{"formula": "magnesium cadmium zinc oxide Mg2CdZnO4", "sg": "C2/m, No. 12", "case": "under biaxial strain of -1% in the (100) plane", "xc": "CHGNet 0.3.0 (machine-learned potential)", "strain energy [meV/atom]": 1.260, "average in-plane stress (tensile positive) [GPa]": -1.911}
{"formula": "AlCNi3", "sg": "Pm-3m, No. 221", "case": "-2.25% biaxial strain in (001), no Poisson relaxation", "xc": "MACE-MPA-0 (machine-learned potential)", "strain energy [meV/atom]": 16.12, "average in-plane stress (tensile positive) [GPa]": -11.53}